Calculated properties

Rh [Fm-3m], freestanding (111) thin film (t = 3.08 nm), 14-atomic-layer film with current flowing along [1-21] at 300 K; PBEsol + non-self-consistent spin-orbit coupling on rescaled r2SCAN geometries (remark: not checked against measurements; functionals differ widely on its moments); ballistic conductance per width G/W at -0.2 eV relative to the Fermi level: 73.8 G₀/nm; ballistic conductance per width G/W at -0.1 eV relative to the Fermi level: 71.6 G₀/nm; ballistic conductance per width G/W at +0.1 eV relative to the Fermi level: 71.3 G₀/nm; ballistic conductance per width G/W at +0.2 eV relative to the Fermi level: 71.6 G₀/nm
Ir [Fm-3m], freestanding (100) thin film (t = 0.77 nm), 4 layers of atoms, upper face decorated with ordered nitrogen adatoms (6.7 nm⁻²), J ∥ [001], T = 300 K; PBEsol + non-self-consistent spin-orbit coupling on rescaled r2SCAN geometries (remark: not checked against measurements); ballistic electrical conductance per unit transverse length: 12.3 G₀/nm; conductance per unit cross-section in the ballistic limit: 1.24 ×10¹⁵ S/m²; conductance per unit cross section relative to bulk in the ballistic limit: 0.636; conductivity normalised by its bulk value at the same constant τ: 0.353; ballistic conductance normalized to the clean-film value in the same crystallographic direction: 0.673
Mo [Im-3m], freestanding (111) thin film (t = 3 nm), 33-atomic-layer film with current flowing along [10-1] at 300 K; r²SCAN (remark: not checked against measurements); ballistic electrical conductance per unit transverse length: 19.1 G₀/nm; conductance per unit cross-section in the ballistic limit: 0.493 ×10¹⁵ S/m²; conductance per unit cross section relative to bulk in the ballistic limit: 0.428; conductivity normalised by its bulk value at the same constant τ: 0.198
Al1 Ni1 [Pm-3m], freestanding (110) thin film (t = 0.61 nm), 3-atomic-layer film with current flowing along [1-10] at 300 K; r²SCAN (remark: not checked against measurements); ballistic electrical conductance per unit transverse length: 6.67 G₀/nm; conductance per unit cross-section in the ballistic limit: 0.852 ×10¹⁵ S/m²; conductance per unit cross section relative to bulk in the ballistic limit: 0.828; conductivity normalised by its bulk value at the same constant τ: 0.798
Cu [Fm-3m], free-standing 2.27 nm thick (111) film, 11 atomic layers, 300 K, current along [10-1]; RPBE on rescaled r2SCAN geometries (remark: not checked against measurements); ballistic conductance per width G/W at -0.2 eV relative to the Fermi level: 33.0 G₀/nm; ballistic conductance per width G/W at -0.1 eV relative to the Fermi level: 33.3 G₀/nm; ballistic conductance per width G/W at +0.1 eV relative to the Fermi level: 34.2 G₀/nm; ballistic conductance per width G/W at +0.2 eV relative to the Fermi level: 34.1 G₀/nm
Mo1 P1 [P-6m2], freestanding (0001) thin film (t = 0.8 nm), thickness 5 atomic layers, two Mo-terminated surfaces, plus an ordered top-side F adlayer, areal density 5.5 at./nm², T = 300 K, I ∥ [11-20]; PBEsol on rescaled r2SCAN geometries (remark: not checked against measurements); ballistic electrical conductance per unit transverse length: 6.99 G₀/nm; conductance per unit cross-section in the ballistic limit: 0.686 ×10¹⁵ S/m²; conductance per unit cross section relative to bulk in the ballistic limit: 1.09; conductivity normalised by its bulk value at the same constant τ: 0.474
Ru [P63/mmc], freestanding (0001) thin film (t = 0.85 nm), 4-atomic-layer film with current flowing along [11-20] at 300 K; r²SCAN (remark: not checked against measurements); ballistic electrical conductance per unit transverse length: 20.0 G₀/nm; conductance per unit cross-section in the ballistic limit: 1.82 ×10¹⁵ S/m²; conductance per unit cross section relative to bulk in the ballistic limit: 1.25; conductivity normalised by its bulk value at the same constant τ: 0.974